First-principles data

| formula | space group | functional | calculated excess of the least direct gap over the band gap by DD-RSH-CAM [eV] |
|---|---|---|---|
| lanthanum gallium oxide La3GaO6 | Cmc2_1 | DD-RSH-CAM with spin-orbit coupling | 0.15 |
| K2BiCl5 | Pnma | DD-RSH-CAM with spin-orbit coupling | 0.00 |
| chalcopyrite ZnSnAs2 | I-42d | DD-RSH-CAM with spin-orbit coupling | 0.00 |
| ordered Mg0.5Hg0.5O | R-3m | DD-RSH-CAM with spin-orbit coupling | 0.51 |
| YIn(AsO4)2 | I-4m2 | DD-RSH-CAM with spin-orbit coupling | 0.02 |
| Rb2In2B2P4O16(OH)2 | P-1 | DD-RSH-CAM with spin-orbit coupling | 0.02 |
| magnesium indium oxide | Imma | DD-RSH-CAM with spin-orbit coupling | 0.00 |
| ilmenite magnesium metastannate | - | DD-RSH-CAM with spin-orbit coupling | 0.22 |
| Ag2HgSiSe2S2 | C2 | DD-RSH-CAM with spin-orbit coupling | 0.16 |
| ordered Mg0.6Hg0.4Se | I-4m2 | DD-RSH-CAM with spin-orbit coupling | 0.00 |
| titanium tin oxide Ti3SnO8 | P2/m | DD-RSH-CAM with spin-orbit coupling | 0.00 |
| InGaTe3 | Cc | DD-RSH-CAM with spin-orbit coupling | 0.07 |
| silver mercury gallium sulfide AgHg2GaS4 | I-42m | DD-RSH-CAM with spin-orbit coupling | 0.00 |
| copper magnesium indium telluride CuMgInTe3 | Cm | DD-RSH-CAM with spin-orbit coupling | 0.00 |
| AgAlGeSe4 | I-4 | DD-RSH-CAM with spin-orbit coupling | 0.01 |
| sodium yttrium telluride NaYTe2 | R-3m | DD-RSH-CAM with spin-orbit coupling | 1.15 |